GGA-PBEsol predicts that LaRuSi3 in I4mm has a total magnetic moment per atom of 0.0 μ_B/atom.
HSEsol gives ordered MgSe$_{0.8}$S$_{0.2}$ in Immm a total magnetic moment per atom of 0.0 μ_B/atom.
r²SCAN gives YPdGa in Pnma a total magnetic moment per atom of 0.0 μ_B/atom.
r²SCANh gives Ca$_{7}$MgO$_{16}$Zn$_{8}$ in Cm a total magnetic moment per atom of 0.0 μ_B/atom.